Relaxed structures from a DFT study of an In vacancy near the interface of pseudomorphic In0.5Ga0.5As on InP(001)

They can include metastable forms and reference structures, such as a clean host or a free molecule. Learned potentials proposed many of the starting structures, and made any amorphous part.

A periodic cell (As56Ga24In71P40, charge +1), relaxed in HSE06:
191
Lattice="11.8138 0 0 0 11.8138 0 0 0 35.5036" pbc="T T T"
As 4.385 1.57 0.749
As 10.293 1.569 0.748
As 1.54 4.347 0.749
As 7.447 4.348 0.747
As 4.386 7.476 0.748
As 10.292 7.477 0.749
As 1.539 10.254 0.748
As 7.447 10.254 0.751
Ga 2.96 2.95 2.228
Ga 8.867 2.949 2.226
In 0.005 5.904 2.195
In 5.912 5.904 2.195
Ga 2.96 8.856 2.227
Ga 8.868 8.856 2.228
In 0.005 11.81 2.197
In 5.912 11.812 2.196
As 1.612 1.446 3.685
As 7.518 1.446 3.686
As 4.324 4.432 3.686
As 10.23 4.432 3.683
As 1.611 7.353 3.685
As 7.519 7.352 3.685
As 4.324 10.34 3.684
As 10.232 10.336 3.689
In 0.011 2.933 5.138
In 5.917 2.931 5.143
In 0.012 8.835 5.146
In 5.919 8.84 5.139
Ga 2.965 5.884 5.166
Ga 8.873 5.883 5.166
Ga 2.966 11.791 5.166
Ga 8.871 11.79 5.168
As 4.342 1.444 6.634
As 10.249 1.446 6.628
As 1.603 4.394 6.631
As 7.512 4.395 6.632
As 10.25 7.344 6.636
As 4.342 7.354 6.628
As 1.606 10.303 6.632
As 7.511 10.3 6.634
Ga 2.967 2.911 8.093
Ga 8.879 2.91 8.092
In 0.016 5.856 8.116
In 5.923 5.869 8.101
Ga 2.976 8.821 8.092
Ga 8.88 8.814 8.093
In 0.017 11.776 8.102
In 5.922 11.771 8.111
As 1.614 1.428 9.582
As 7.527 1.43 9.578
As 4.339 4.378 9.57
As 10.252 4.352 9.591
As 1.616 7.342 9.573
As 7.522 7.334 9.581
As 4.341 10.278 9.588
As 10.251 10.279 9.572
In 5.923 2.896 11.038
Ga 8.887 5.841 11.031
Ga 2.974 5.852 11.027
Ga 8.885 11.746 11.031
Ga 2.97 11.753 11.044
In 0.014 2.863 11.079
In 0.035 8.816 11.05
In 5.938 8.805 11.061
As 4.351 1.4 12.513
As 1.608 4.381 12.508
As 7.529 4.357 12.519
As 4.333 7.322 12.522
As 10.253 7.32 12.504
As 7.531 10.291 12.536
As 10.28 1.316 12.559
As 1.617 10.285 12.55
Ga 8.877 2.808 13.93
Ga 2.972 2.883 13.938
In 5.914 5.831 13.969
In 0.059 5.895 13.981
Ga 2.978 8.802 14.003
Ga 8.941 8.828 13.965
In 5.929 11.752 14.013
In 0.009 11.638 14.128
As 1.614 1.442 15.446
As 4.354 4.319 15.426
As 10.283 4.294 15.367
As 7.501 7.407 15.429
As 7.555 1.375 15.498
As 1.597 7.373 15.494
As 4.362 10.259 15.497
As 10.306 10.053 15.65
Ga 8.598 5.57 16.53
Ga 2.974 5.825 16.82
In 5.921 2.859 16.929
Ga 8.941 11.675 16.94
Ga 2.946 11.754 16.896
In 0.046 2.896 16.96
In 5.932 8.802 17.035
In 11.752 8.407 17.334
As 1.522 4.55 18.34
As 1.476 10.368 18.332
As 4.363 1.351 18.379
As 10.266 1.378 18.371
As 7.427 4.522 18.36
As 4.299 7.288 18.366
As 7.512 10.337 18.557
In 11.776 6.334 19.542
In 2.951 2.994 19.904
In 8.927 3.025 19.917
In 5.928 6.023 19.927
In 2.952 8.944 19.94
In 11.795 11.781 19.933
In 5.921 0.052 20.03
As 8.944 8.823 19.953
P 10.411 4.685 21.17
P 1.427 7.468 21.346
P 1.417 1.54 21.37
P 7.382 1.614 21.397
P 4.453 4.496 21.372
P 7.422 7.632 21.353
P 10.161 10.309 21.366
P 4.408 10.406 21.435
In 11.784 3.134 22.759
In 2.921 5.979 22.811
In 8.905 6.008 22.773
In 2.907 0.093 22.872
In 8.797 0.1 22.88
In 5.891 3.047 22.9
In 11.767 8.889 22.855
In 5.882 8.988 22.929
P 4.411 1.548 24.334
P 10.338 1.599 24.253
P 1.464 4.509 24.303
P 7.404 4.557 24.279
P 4.407 7.441 24.306
P 10.313 7.439 24.343
P 1.42 10.408 24.301
P 7.376 10.43 24.379
In 5.878 0.083 25.841
In 11.785 0.103 25.777
In 2.93 3.028 25.804
In 8.853 3.041 25.773
In 5.901 5.983 25.795
In 11.806 5.965 25.811
In 2.92 8.928 25.785
In 8.854 8.925 25.834
P 1.461 1.539 27.268
P 7.384 1.562 27.264
P 4.427 4.497 27.261
P 10.329 4.486 27.272
P 1.468 7.444 27.271
P 7.37 7.443 27.283
P 4.402 10.391 27.271
P 10.336 10.422 27.266
In 11.805 8.926 28.75
In 2.932 0.055 28.758
In 8.847 0.067 28.755
In 5.897 3.017 28.754
In 11.8 3.006 28.759
In 2.948 5.964 28.755
In 8.85 5.958 28.76
In 5.886 8.916 28.759
P 4.421 1.53 30.22
P 10.328 1.53 30.233
P 1.48 4.469 30.223
P 7.385 4.47 30.232
P 4.42 7.435 30.232
P 10.331 7.441 30.22
P 1.476 10.376 30.233
P 7.382 10.381 30.22
In 5.898 0.04 31.69
In 11.805 0.038 31.697
In 2.948 2.991 31.726
In 8.853 2.992 31.733
In 5.901 5.946 31.696
In 11.808 5.948 31.687
In 2.946 8.898 31.732
In 8.852 8.901 31.721
P 1.474 1.484 33.185
P 7.378 1.482 33.186
P 4.437 4.477 33.186
P 10.347 4.481 33.184
P 1.472 7.389 33.186
P 7.381 7.393 33.184
P 4.438 10.387 33.186
P 10.341 10.383 33.186
In 5.904 2.973 34.645
In 11.812 2.974 34.644
In 5.906 8.881 34.645
In 11.81 8.879 34.645
In 2.951 0.019 34.692
In 8.857 0.018 34.692
In 2.951 5.925 34.692
In 8.859 5.927 34.691

A periodic cell (As56Ga24In71P40, net moment 1 μB), relaxed in HSE06:
191
Lattice="11.8138 0 0 0 11.8138 0 0 0 35.5036" pbc="T T T"
As 4.373 1.568 0.747
As 10.28 1.567 0.746
As 1.528 4.346 0.747
As 7.434 4.347 0.746
As 4.374 7.475 0.746
As 10.28 7.474 0.748
As 1.528 10.253 0.746
As 7.435 10.253 0.748
In 0 0.011 2.199
In 5.907 0.01 2.198
Ga 2.952 2.965 2.229
Ga 8.859 2.966 2.228
In 0 5.916 2.199
In 5.908 5.919 2.2
Ga 2.953 8.872 2.228
Ga 8.859 8.872 2.23
As 1.588 1.483 3.687
As 7.495 1.484 3.683
As 4.301 4.467 3.685
As 10.208 4.467 3.687
As 1.588 7.389 3.684
As 7.495 7.393 3.69
As 4.301 10.375 3.686
As 10.207 10.374 3.686
In 5.9 2.982 5.147
In 11.807 8.887 5.147
Ga 2.946 0.029 5.173
Ga 8.852 0.031 5.171
In 11.807 2.982 5.152
Ga 2.945 5.936 5.171
Ga 8.854 5.937 5.175
In 5.902 8.894 5.154
As 4.308 1.518 6.635
As 10.211 1.516 6.634
As 1.569 4.471 6.637
As 7.475 4.469 6.632
As 4.306 7.423 6.632
As 10.215 7.426 6.638
As 1.569 10.374 6.632
As 7.476 10.387 6.64
In 11.798 0.042 8.114
In 5.895 0.059 8.13
Ga 2.942 3.001 8.103
Ga 8.844 3 8.103
In 5.894 5.955 8.114
In 11.801 5.955 8.124
Ga 2.938 8.905 8.101
Ga 8.847 8.914 8.105
As 1.568 1.536 9.574
As 7.472 1.56 9.601
As 4.296 4.485 9.584
As 10.195 4.48 9.583
As 1.57 7.451 9.591
As 7.472 7.454 9.576
As 4.296 10.382 9.578
As 10.204 10.39 9.592
Ga 2.93 0.056 11.038
Ga 8.835 5.979 11.042
Ga 8.834 0.066 11.055
In 11.792 3.008 11.056
In 5.897 3.055 11.095
Ga 2.94 5.973 11.054
In 5.885 8.923 11.071
In 11.795 8.925 11.084
As 4.296 1.53 12.502
As 10.191 1.551 12.533
As 1.554 4.512 12.515
As 4.296 7.444 12.549
As 10.196 7.428 12.537
As 1.571 10.417 12.543
As 7.474 10.408 12.531
As 7.449 4.595 12.569
Ga 2.932 3.024 13.943
In 5.866 0.064 14.004
In 11.771 0.068 14.018
Ga 8.827 3.076 13.966
In 11.791 5.97 14.029
Ga 2.938 8.929 14.009
Ga 8.83 8.909 13.996
In 5.9 6.089 14.133
As 1.554 1.588 15.43
As 7.475 1.588 15.405
As 4.285 4.477 15.442
As 10.17 4.525 15.507
As 1.551 7.469 15.497
As 4.33 10.361 15.489
As 10.178 10.362 15.466
As 7.433 7.666 15.647
Ga 2.936 0.076 16.822
Ga 8.71 0.002 16.877
In 5.876 3.004 16.91
In 11.768 3.003 16.949
Ga 2.96 5.972 16.903
Ga 8.781 6.037 16.948
In 11.765 8.942 16.991
In 6.024 9.346 17.319
As 10.249 1.342 18.314
As 4.399 1.368 18.322
As 4.448 7.372 18.306
As 1.54 4.545 18.361
As 7.458 4.513 18.369
As 1.592 10.438 18.358
As 10.219 7.393 18.549
In 5.992 11.41 19.498
In 2.967 2.919 19.887
In 8.846 2.868 19.892
In 5.931 5.947 19.905
In 2.973 8.798 19.911
As 8.783 8.906 19.941
In 11.776 11.747 19.897
In 0.004 5.863 20.013
P 7.328 1.238 21.165
P 10.31 10.101 21.339
P 4.503 10.274 21.321
P 1.469 1.417 21.366
P 10.352 4.309 21.393
P 4.5 4.376 21.361
P 1.517 7.331 21.419
P 7.565 7.416 21.356
In 5.948 2.781 22.74
In 5.961 8.843 22.829
In 3.003 11.746 22.79
In 8.827 11.718 22.755
In 0.03 2.871 22.88
In 3.011 5.826 22.852
In 8.932 5.819 22.864
In 0.034 8.743 22.904
P 7.392 4.317 24.246
P 4.453 1.407 24.295
P 10.329 1.36 24.268
P 1.508 4.371 24.327
P 4.497 7.325 24.291
P 1.51 10.288 24.295
P 7.415 10.289 24.334
P 10.356 7.303 24.369
In 2.988 2.889 25.788
In 8.879 2.874 25.757
In 0.039 5.835 25.826
In 5.945 5.815 25.761
In 2.996 8.803 25.768
In 8.877 8.806 25.817
In 0.017 11.747 25.778
In 5.925 11.765 25.795
P 1.489 1.42 27.253
P 7.402 1.43 27.265
P 4.456 4.378 27.261
P 10.346 4.355 27.256
P 1.514 7.34 27.264
P 7.394 7.309 27.259
P 4.448 10.286 27.263
P 10.361 10.289 27.275
In 0.019 2.9 28.743
In 5.93 2.91 28.748
In 2.983 5.862 28.747
In 8.882 5.85 28.743
In 0.03 8.815 28.747
In 5.924 8.805 28.738
In 2.968 11.767 28.743
In 8.88 11.773 28.749
P 4.435 1.448 30.217
P 10.345 1.448 30.227
P 1.494 4.387 30.214
P 7.401 4.387 30.227
P 4.439 7.355 30.227
P 10.348 7.35 30.214
P 1.495 10.296 30.227
P 7.398 10.29 30.214
In 2.967 2.925 31.718
In 8.876 2.925 31.726
In 0.017 5.876 31.683
In 5.924 5.878 31.69
In 2.969 8.832 31.725
In 8.876 8.829 31.714
In 0.014 11.784 31.69
In 5.92 11.783 31.68
P 1.478 1.439 33.182
P 7.382 1.435 33.18
P 4.441 4.432 33.181
P 10.35 4.434 33.182
P 1.476 7.344 33.182
P 7.387 7.347 33.182
P 4.443 10.341 33.182
P 10.347 10.337 33.18
In 0.009 2.942 34.643
In 5.915 2.942 34.642
In 0.008 8.848 34.643
In 5.917 8.85 34.642
In 2.962 5.896 34.69
In 8.87 5.898 34.69
In 2.963 11.805 34.689
In 8.868 11.802 34.688

A periodic cell (As56Ga24In71P40, net moment 1 μB), relaxed in HSE06:
191
Lattice="11.8138 0 0 0 11.8138 0 0 0 35.5036" pbc="T T T"
As 4.364 1.55 0.737
As 10.272 1.55 0.737
As 1.519 4.328 0.737
As 7.426 4.328 0.74
As 4.365 7.456 0.738
As 10.27 7.456 0.735
As 1.519 10.236 0.739
As 7.425 10.233 0.735
In 0.001 0 2.188
Ga 2.952 2.951 2.218
Ga 8.859 2.951 2.22
In 0 5.906 2.187
In 5.907 5.906 2.189
Ga 2.952 8.858 2.22
Ga 8.858 8.858 2.217
In 5.908 11.812 2.187
As 1.597 1.466 3.68
As 7.503 1.465 3.68
As 4.309 4.45 3.678
As 10.216 4.451 3.68
As 1.596 7.372 3.68
As 7.504 7.373 3.68
As 4.311 10.357 3.679
As 10.216 10.357 3.676
In 0.011 2.971 5.14
In 5.916 2.971 5.141
In 0.009 8.879 5.14
In 5.918 8.877 5.142
Ga 2.963 0.016 5.165
Ga 8.871 0.014 5.164
Ga 2.962 5.921 5.165
Ga 8.868 5.924 5.167
As 4.332 1.5 6.631
As 10.241 1.499 6.628
As 1.595 4.45 6.632
As 7.498 4.454 6.633
As 4.333 7.405 6.629
As 10.238 7.41 6.632
As 1.593 10.359 6.63
As 7.504 10.357 6.632
In 0.022 0.037 8.115
In 5.93 0.035 8.11
Ga 2.972 2.986 8.102
Ga 8.88 2.986 8.094
In 0.02 5.943 8.11
In 5.926 5.944 8.12
Ga 2.972 8.892 8.094
Ga 8.881 8.896 8.106
As 1.61 1.523 9.589
As 7.519 1.525 9.579
As 4.334 4.462 9.588
As 10.242 4.463 9.575
As 1.612 7.43 9.579
As 7.516 7.434 9.591
As 4.337 10.369 9.574
As 10.246 10.377 9.592
Ga 2.991 0.047 11.045
Ga 8.889 5.951 11.047
Ga 8.89 0.063 11.054
In 0.027 3.013 11.067
In 5.941 3.003 11.067
Ga 2.977 5.958 11.052
In 0.039 8.913 11.067
In 5.931 8.92 11.071
As 4.358 1.513 12.534
As 10.248 1.548 12.547
As 1.607 4.505 12.542
As 7.521 4.497 12.539
As 4.351 7.422 12.535
As 10.263 7.42 12.523
As 1.639 10.398 12.536
As 7.513 10.426 12.534
Ga 8.885 8.916 13.949
In 0.055 0.08 13.996
Ga 2.999 3.02 13.972
Ga 8.89 3.043 14.026
In 5.938 5.964 14.036
Ga 3.01 8.919 14.004
In 5.958 0.091 14.061
In 0.031 5.978 14.053
As 10.258 10.379 15.408
As 1.642 1.577 15.457
As 7.523 1.614 15.544
As 4.349 4.465 15.488
As 10.222 4.537 15.542
As 1.648 7.468 15.501
As 7.533 7.487 15.466
As 4.407 10.355 15.508
Ga 3.034 0.083 16.874
Ga 8.951 0.064 16.873
In 0.047 3.045 16.947
In 0.048 8.985 16.928
Ga 3.04 5.987 16.956
Ga 8.823 6.041 17.013
In 5.973 3.14 17.08
In 5.958 8.855 17.053
As 10.305 1.475 18.348
As 1.611 10.506 18.335
As 4.458 1.428 18.381
As 1.551 4.617 18.391
As 4.518 7.245 18.518
As 10.25 7.574 18.491
As 7.667 10.397 18.457
As 7.404 4.787 18.603
In 0.023 0.041 19.889
In 2.996 3.007 19.927
In 8.854 3.021 19.9
In 2.98 8.866 19.86
P 8.893 8.95 19.895
In 11.789 5.976 20.012
In 5.964 11.798 19.99
In 6.148 6.304 20.576
P 10.262 10.225 21.139
P 1.485 1.492 21.378
P 7.39 1.526 21.398
P 4.486 4.447 21.422
P 10.363 4.402 21.401
P 1.515 7.415 21.405
P 4.438 10.307 21.368
In 5.848 8.557 22.612
In 8.656 5.873 22.676
In 11.717 8.775 22.809
In 8.785 11.697 22.765
In 2.929 11.767 22.835
In 5.859 2.921 22.915
In 11.79 2.898 22.881
In 2.926 5.832 22.88
P 7.309 10.129 24.148
P 10.22 7.286 24.228
P 4.394 1.397 24.334
P 10.285 1.356 24.261
P 1.437 4.37 24.347
P 7.366 4.375 24.35
P 4.396 7.314 24.336
P 1.398 10.285 24.259
In 8.815 8.79 25.734
In 5.889 11.659 25.704
In 2.926 2.89 25.81
In 8.826 2.852 25.772
In 5.878 5.843 25.807
In 11.729 5.86 25.753
In 2.889 8.806 25.756
In 11.773 11.75 25.779
P 7.337 1.354 27.216
P 10.292 4.357 27.244
P 1.415 7.323 27.236
P 4.387 10.266 27.235
P 10.287 10.266 27.234
P 1.432 1.412 27.262
P 4.399 4.37 27.277
P 7.356 7.336 27.26
In 5.887 2.867 28.71
In 11.781 2.906 28.734
In 8.829 5.848 28.729
In 2.909 5.861 28.727
In 5.871 8.806 28.728
In 11.773 8.807 28.723
In 8.828 11.747 28.729
In 2.93 11.758 28.727
P 4.398 1.429 30.209
P 10.298 1.431 30.204
P 1.449 4.378 30.213
P 7.356 4.358 30.197
P 4.388 7.342 30.207
P 10.3 7.338 30.209
P 1.449 10.279 30.201
P 7.353 10.278 30.213
In 2.935 2.916 31.703
In 8.839 2.912 31.705
In 5.883 5.859 31.658
In 11.791 5.871 31.675
In 2.929 8.823 31.706
In 8.836 8.817 31.707
In 5.887 11.774 31.676
In 11.794 11.775 31.666
P 1.45 1.423 33.167
P 7.357 1.423 33.173
P 4.415 4.417 33.17
P 10.32 4.416 33.17
P 1.45 7.331 33.173
P 7.352 7.322 33.166
P 4.412 10.323 33.171
P 10.321 10.324 33.167
In 5.897 2.933 34.631
In 11.804 2.932 34.628
In 5.895 8.835 34.627
In 11.802 8.841 34.63
In 2.944 5.886 34.676
In 8.847 5.884 34.675
In 2.942 11.793 34.676
In 8.851 11.792 34.676

A periodic cell (As56Ga24In71P40, charge -1), relaxed in HSE06:
191
Lattice="11.8138 0 0 0 11.8138 0 0 0 35.5036" pbc="T T T"
As 4.376 1.565 0.742
As 10.282 1.566 0.742
As 1.53 4.343 0.742
As 7.437 4.342 0.742
As 4.375 7.472 0.742
As 10.282 7.472 0.742
As 1.531 10.249 0.742
As 7.437 10.249 0.742
In 0 0.001 2.186
In 5.907 0 2.186
Ga 2.953 2.954 2.218
Ga 8.86 2.954 2.219
In -0.001 5.907 2.186
In 5.906 5.907 2.186
Ga 2.953 8.861 2.219
Ga 8.86 8.861 2.218
As 1.597 1.461 3.674
As 7.504 1.461 3.674
As 4.309 4.447 3.674
As 10.216 4.447 3.674
As 1.596 7.368 3.675
As 7.503 7.368 3.673
As 4.31 10.353 3.675
As 10.216 10.354 3.673
In 0 2.954 5.132
In 5.906 2.954 5.132
In 5.907 8.86 5.132
In 11.812 8.861 5.132
Ga 2.953 0.001 5.157
Ga 8.86 0 5.157
Ga 2.953 5.907 5.157
Ga 8.859 5.908 5.157
As 4.322 1.477 6.616
As 10.23 1.477 6.615
As 1.583 4.43 6.616
As 7.49 4.431 6.615
As 4.323 7.384 6.615
As 10.227 7.386 6.616
As 1.583 10.337 6.615
As 7.493 10.335 6.616
In -0.001 0 8.1
In 5.908 -0.001 8.097
Ga 2.953 2.954 8.082
Ga 8.86 2.954 8.08
In 5.906 5.907 8.1
In 11.811 5.909 8.097
Ga 2.953 8.861 8.081
Ga 8.86 8.861 8.088
As 1.591 1.485 9.559
As 7.5 1.483 9.555
As 4.314 4.422 9.559
As 10.22 4.424 9.555
As 1.589 7.392 9.556
As 7.495 7.391 9.563
As 4.316 10.329 9.556
As 10.224 10.331 9.563
Ga 2.957 0 11.024
Ga 8.861 0.005 11.029
In 5.907 2.95 11.041
In 11.812 2.958 11.041
Ga 2.949 5.907 11.024
Ga 8.858 5.903 11.03
In 0.005 8.862 11.049
In 5.901 8.859 11.049
As 4.323 1.462 12.503
As 10.233 1.47 12.503
As 1.583 4.446 12.503
As 7.487 4.437 12.503
As 4.31 7.366 12.503
As 10.231 7.366 12.497
As 1.595 10.355 12.503
As 7.488 10.355 12.497
Ga 8.86 8.861 13.946
In 0.016 0.013 14.003
In 5.907 0 14.014
Ga 2.953 2.954 13.956
Ga 8.86 2.954 13.967
In -0.001 5.908 14.014
In 5.89 5.895 14.003
Ga 2.953 8.861 13.971
As 7.488 7.405 15.408
As 10.232 10.316 15.408
As 1.607 1.512 15.456
As 7.503 1.494 15.457
As 4.299 4.396 15.456
As 10.217 4.414 15.457
As 1.578 7.42 15.461
As 4.327 10.301 15.461
Ga 2.952 5.927 16.907
Ga 8.863 5.962 16.906
Ga 2.954 11.794 16.908
Ga 8.857 11.759 16.907
In 11.796 2.944 16.966
In 5.924 2.964 16.966
In 5.961 8.862 16.985
In 11.759 8.859 16.985
As 4.429 1.333 18.373
As 10.286 1.351 18.369
As 1.477 4.574 18.373
As 7.433 4.557 18.369
As 4.4 7.274 18.376
As 10.06 7.492 18.433
As 7.66 10.229 18.433
As 1.506 10.448 18.376
In 2.953 2.954 19.939
In 8.86 2.954 19.89
In 2.953 8.861 19.893
In 11.693 6.024 20.001
In 6.027 11.697 20.001
In 5.989 5.988 20.068
In 11.731 11.734 20.069
P 7.559 7.574 21.224
P 10.161 10.149 21.224
P 1.464 1.488 21.392
P 7.412 1.481 21.409
P 4.442 4.42 21.392
P 10.308 4.427 21.409
P 1.449 7.441 21.41
P 4.457 10.281 21.41
In 2.943 5.918 22.849
In 8.761 5.994 22.792
In 6.003 8.763 22.823
In 11.716 8.959 22.823
In 8.958 11.728 22.792
In 2.962 11.804 22.849
In 5.911 2.944 22.883
In 11.809 2.964 22.883
P 4.429 1.464 24.342
P 10.33 1.467 24.329
P 1.477 4.444 24.342
P 7.39 4.441 24.329
P 4.434 7.382 24.326
P 10.325 7.382 24.312
P 1.472 10.339 24.326
P 7.394 10.34 24.312
In 0.007 0.008 25.796
In 2.953 2.954 25.804
In 8.86 2.954 25.791
In 5.899 5.9 25.796
In 11.795 5.927 25.791
In 2.953 8.861 25.787
In 8.86 8.861 25.782
In 5.925 11.795 25.791
P 1.477 1.48 27.289
P 7.383 1.475 27.279
P 4.429 4.429 27.289
P 10.336 4.433 27.279
P 1.475 7.386 27.278
P 7.38 7.383 27.276
P 4.431 10.336 27.278
P 10.339 10.339 27.276
In 8.863 -0.001 28.745
In 5.909 2.949 28.748
In 11.811 2.959 28.748
In 2.948 5.91 28.75
In 8.856 5.909 28.745
In -0.001 8.864 28.744
In 5.907 8.858 28.744
In 2.958 11.812 28.75
P 4.426 1.483 30.235
P 10.332 1.485 30.232
P 1.48 4.425 30.235
P 7.388 4.423 30.232
P 4.424 7.391 30.232
P 10.331 7.392 30.229
P 1.482 10.331 30.232
P 7.388 10.33 30.229
In 0 0.001 31.682
In 2.953 2.954 31.72
In 8.86 2.954 31.719
In 5.906 5.907 31.682
In 11.811 5.91 31.683
In 2.953 8.861 31.719
In 8.86 8.861 31.717
In 5.909 11.812 31.683
P 1.47 1.456 33.185
P 7.378 1.456 33.185
P 4.436 4.452 33.185
P 10.342 4.452 33.185
P 1.47 7.364 33.185
P 7.377 7.363 33.184
P 4.436 10.358 33.185
P 10.342 10.359 33.184
In -0.001 2.954 34.635
In 5.907 2.953 34.635
In -0.001 8.861 34.635
In 5.907 8.86 34.635
In 2.953 0 34.682
In 8.86 0 34.682
In 2.952 5.908 34.682
In 8.859 5.908 34.682

A periodic cell (As56Ga24In71P40, charge -1, net moment 2 μB), relaxed in HSE06:
191
Lattice="11.8138 0 0 0 11.8138 0 0 0 35.5036" pbc="T T T"
As 4.375 1.565 0.743
As 10.282 1.565 0.742
As 1.53 4.342 0.743
As 7.437 4.343 0.742
As 4.376 7.472 0.742
As 10.282 7.472 0.742
As 1.53 10.249 0.742
As 7.437 10.249 0.742
In 0 0 2.187
In 5.907 0 2.186
Ga 2.953 2.954 2.219
Ga 8.86 2.954 2.218
In -0.001 5.907 2.186
In 5.906 5.907 2.187
Ga 2.953 8.861 2.219
Ga 8.86 8.861 2.219
As 1.597 1.461 3.675
As 7.504 1.461 3.675
As 4.309 4.447 3.675
As 10.216 4.447 3.675
As 1.596 7.368 3.675
As 7.504 7.368 3.675
As 4.309 10.354 3.675
As 10.216 10.354 3.675
In 0 2.954 5.133
In 5.906 2.954 5.133
In -0.001 8.861 5.133
In 5.907 8.861 5.133
Ga 2.953 0 5.158
Ga 8.86 0 5.158
Ga 2.953 5.907 5.158
Ga 8.86 5.907 5.158
As 4.322 1.477 6.617
As 10.229 1.477 6.617
As 1.584 4.43 6.617
As 7.49 4.43 6.617
As 4.322 7.384 6.617
As 10.228 7.385 6.618
As 1.584 10.337 6.617
As 7.491 10.337 6.617
In -0.001 0 8.101
In 5.907 0 8.1
Ga 2.953 2.954 8.084
Ga 8.86 2.954 8.083
In -0.001 5.908 8.1
In 5.906 5.907 8.101
Ga 2.953 8.861 8.083
Ga 8.86 8.861 8.085
As 1.592 1.485 9.561
As 7.499 1.484 9.559
As 4.314 4.422 9.561
As 10.221 4.424 9.559
As 1.591 7.392 9.56
As 7.495 7.393 9.562
As 4.315 10.329 9.56
As 10.224 10.328 9.562
Ga 2.955 0 11.028
In -0.001 2.956 11.045
In 5.907 2.952 11.045
Ga 2.951 5.907 11.028
Ga 8.86 5.909 11.027
Ga 8.859 11.812 11.027
In 0.004 8.861 11.05
In 5.902 8.86 11.05
As 4.324 1.459 12.505
As 10.232 1.46 12.5
As 1.582 4.448 12.505
As 7.488 4.447 12.5
As 4.314 7.368 12.508
As 10.23 7.369 12.503
As 1.592 10.354 12.508
As 7.489 10.353 12.503
Ga 8.86 2.954 13.945
In 0.008 0.005 14.012
Ga 2.953 2.954 13.951
In 0 5.912 14.017
In 5.898 5.903 14.012
Ga 2.953 8.861 13.97
Ga 8.86 8.861 13.952
In 5.906 11.809 14.017
As 1.608 1.507 15.449
As 7.498 1.515 15.44
As 4.298 4.401 15.448
As 10.222 4.392 15.439
As 7.505 7.404 15.434
As 10.215 10.317 15.434
As 1.578 7.426 15.464
As 4.327 10.295 15.464
Ga 8.879 0.021 16.886
Ga 2.951 5.921 16.898
Ga 8.841 5.886 16.885
Ga 2.955 11.8 16.898
In 0 2.948 16.96
In 5.906 2.96 16.96
In 5.931 8.828 16.986
In 11.789 8.894 16.986
As 4.391 1.36 18.373
As 10.3 1.372 18.379
As 1.515 4.548 18.373
As 7.419 4.536 18.379
As 4.384 7.26 18.391
As 10.248 7.276 18.364
As 7.471 10.445 18.364
As 1.522 10.462 18.391
In 2.953 2.954 19.931
In 8.86 2.954 19.905
In 2.953 8.861 19.907
In 11.782 5.928 20.026
In 5.938 11.793 20.026
In 5.974 5.97 20.072
In 11.745 11.752 20.072
P 7.555 7.558 21.202
P 10.164 10.164 21.202
P 1.47 1.494 21.406
P 7.402 1.503 21.431
P 4.436 4.414 21.406
P 10.318 4.405 21.43
P 1.464 7.431 21.424
P 4.442 10.291 21.424
In 8.782 5.994 22.776
In 6.012 8.779 22.8
In 11.708 8.944 22.799
In 8.938 11.728 22.776
In 11.81 2.948 22.901
In 5.91 2.96 22.901
In 2.955 5.918 22.861
In 2.951 11.804 22.861
P 10.322 1.45 24.33
P 4.426 1.466 24.347
P 1.48 4.442 24.347
P 7.398 4.458 24.329
P 4.452 7.39 24.319
P 10.324 7.384 24.31
P 1.454 10.332 24.319
P 7.395 10.338 24.31
In 0 0 25.799
In 2.953 2.954 25.809
In 8.86 2.954 25.784
In 5.905 5.908 25.799
In 11.797 5.926 25.788
In 2.953 8.861 25.774
In 8.86 8.861 25.781
In 5.923 11.796 25.788
P 1.474 1.476 27.288
P 7.383 1.476 27.275
P 4.432 4.432 27.287
P 10.336 4.433 27.275
P 1.477 7.387 27.273
P 7.384 7.387 27.281
P 4.428 10.335 27.273
P 10.336 10.335 27.281
In 8.861 0 28.745
In 5.91 2.95 28.746
In 11.81 2.958 28.746
In 2.949 5.911 28.747
In 8.859 5.908 28.745
In 0.002 8.862 28.743
In 5.904 8.86 28.743
In 2.957 11.811 28.747
P 4.426 1.483 30.232
P 10.331 1.485 30.231
P 1.48 4.425 30.232
P 7.388 4.423 30.231
P 4.424 7.392 30.231
P 10.333 7.391 30.229
P 1.482 10.33 30.231
P 7.387 10.331 30.229
In 0 0.001 31.681
In 5.907 0 31.683
In 2.953 2.954 31.717
In 8.86 2.954 31.719
In 5.906 5.907 31.681
In 11.812 5.909 31.683
In 2.953 8.861 31.719
In 8.86 8.861 31.715
P 1.471 1.456 33.184
P 7.377 1.456 33.185
P 4.435 4.452 33.184
P 10.342 4.452 33.186
P 1.47 7.363 33.186
P 7.377 7.363 33.183
P 4.436 10.359 33.186
P 10.342 10.359 33.183
In 0 2.954 34.635
In 5.906 2.954 34.635
In 5.907 8.86 34.635
In 11.813 8.861 34.635
In 2.953 0.001 34.682
In 8.86 0 34.682
In 2.953 5.907 34.682
In 8.859 5.908 34.682
